Simulation summary

* Au2AgZn (Cmmm): GGA-PBEsol bulk modulus B_0 141 GPa
* Al₂B₂AsBi₃ (C2, No. 5): SevenNet-0 (machine-learned potential) bulk modulus B_0 67 GPa